Simulation summary

crystal & case & functional & remark & quadrupole coupling C_Q of ¹⁷O [MHz] \\
\hline
amorphous InGaZnO4 of low density (4.75 g/cm³) & O atom (bonded to 2 In and 1 Zn; 3.74 Å from the defect) at interstitial H (charge +1; as a hydroxyl; nearest metals Ga at 2.4 Å, In at 2.7 Å, Zn at 2.9 Å, In at 2.9 Å and Zn at 3.2 Å) & HSE06 on r2SCAN geometries & such values missed their lab check; a learned potential made the glass & 5.52 \\